Calculated properties

| crystal | case | theory | remark | infrared intensity gained (per cell, as that of one line of the same height) [km/mol] |
|---|---|---|---|---|
| SiO₂(101) (α-cristobalite, 4.9 single silanols/nm²) | gain peak (mostly the O-H stretch of OH bonded to Si) in the infrared difference spectrum (after less before, reacting groups only, field normal to the surface, 20 cm-1 line width) of the step O-HfCl3* + tBuOH → O-HfCl2(OtBu)* + HCl (earlier: HfCl4 binds at O-H and loses Cl as HCl), in-plane cell area of 1.6 nm² | r²SCAN+rVV10 | not checked against measurements; the product may have lower forms | 4.7 |
| clean, 2×1-reconstructed (001) face of silicon | gain peak (mostly the Si-H stretch of SiH2 bonded to C and Si) in the infrared difference spectrum (after less before, reacting groups only, field normal to the surface, 20 cm-1 line width) of the step SiH3CH3(g) → SiH2CH3* + H* (at the two atoms of one dimer (bare Si and bare Si)), in-plane cell area of 2.4 nm² | r²SCAN+rVV10 | not checked against measurements; the product may have lower forms | 14 |
| hydroxylated (1̄11)-oriented monoclinic HfO₂ surface with 2.3 × 10¹⁴ terminal and 2.3 × 10¹⁴ bridging OH per cm² | gain peak (mostly the bend of OH bonded to two Hf) in the infrared difference spectrum (after less before, reacting groups only, field normal to the surface, 20 cm-1 line width) of the step O-H* + O-Hf(OH)3* → (O)2Hf(OH)2* + H2O (earlier: HfCl4 binds at O-H and loses Cl as HCl, then H2O replaces the grafted group's Cl with OH, releasing HCl (three times)), in-plane cell area of 1.3 nm² | r²SCAN+rVV10 | not checked against measurements; the product may have lower forms | 1.2 |